DFT results

MACE-MPA-0 (machine-learned potential) gives Sn2AuNi3 (space group P6/mmm, No. 191) (P6/mmm ordered phase, 33% dissimilar pairs) an energy relative to the P6/mmm ordering with 67% unlike pairs of -49.88 meV per atom.